monoclinic Ag2InSe3 (Cc, #9) was studied in r2SCAN+rVV10, where its Fermi-level DOS projected onto Ag 4d orbitals (per eV per Ag atom) equals 0.38, its Fermi-level DOS projected onto In 5s orbitals (per eV per In atom) equals 0.010, its Fermi-level DOS projected onto In 5p orbitals (per eV per In atom) equals 0.041 and its Fermi-level DOS projected onto Se 4p orbitals (per eV per Se atom) equals 0.74.
monoclinic Nd2Sm2NICl4 (C2/m, #12) was studied in r2SCAN+rVV10, where its Fermi-level density of states g(EF) in the presence of SOC equals 0.06 per eV per atom.
Within r2SCAN, monoclinic Mo3Ga8 (C2/m, #12) is found to have a closest Mo–Ga contact distance of 2.54 Å and a closest Ga–Ga contact distance of 2.62 Å.
Ra4SrBr10 (I4/m) was studied in r2SCAN+rVV10, where its ΔE_hull equals 32 meV atom⁻¹, its atomisation energy per atom equals 4.03 eV per atom, its D_calc equals 5.11 g/cm^3 and its ΔHf (incl. SOC) equals -2.458 eV per atom.
Within r2SCAN, monoclinic Ca3NiSi3 (C2/m, #12) is found to have a volume-normalized absorption cross section of a small nanosphere in water (400–700 nm) of 16 μm²/μm³ and a volume-normalized absorption cross section of a small nanosphere in water (700–1350 nm) of 8.4 μm²/μm³.
orthorhombic CeBeH5 (Imm2, #44) was studied in r2SCAN, where its Ce local moment equals 0.91 μ_B.
monoclinic Tl2HgF8 (C2/m, #12) was studied in r2SCAN shifted to the HSE06 gap, where its refractive index along the b axis at 589 nm equals 1.68, its refractive index at 589 nm at 27° to the c axis equals 1.70 and its refractive index for 589 nm light polarised at an angle of 17° to the a-axis equals 1.77.
SrGeP2 (C2/c) was studied in HSE06, where its calculated smallest valence-to-conduction band separation at the same k-point equals 1.64 eV and its calculated E_gap with SO coupling equals 1.59 eV.
monoclinic Na3ScCr2O6 (C2/m, #12) was studied in r2SCAN+U shifted to the HSE06 gap, where its refractive index n (λ → ∞) equals 1.90, its ε∞ equals 3.62, its refractive index at 589 nm equals 1.94, its long-wavelength birefringence equals 0.133, its optical birefringence at 589 nm equals 0.146 and its V-number equals 37.
rhombohedral Ag7BiF12 (R-3, #148) was studied in r2SCAN, where its net spin magnetisation including spin-orbit coupling equals 1.96 μB per formula unit.
Within r2SCAN, cubic La4Pb3 (I-43d, #220) is found to have a Pb 6p PDOS per atom integrated over occupied states of 3.0 and a centroid of the occupied Pb 6p PDOS (EF = 0) of -1.52 eV.
Within r2SCAN, Y4Pd12In (Im-3m) is found to have a reflectance at a wavelength of 450 nm of 53 %, a reflectance at a wavelength of 550 nm of 56 %, a reflectance at a wavelength of 633 nm of 58 % and a reflectance at a wavelength of 650 nm of 57 %.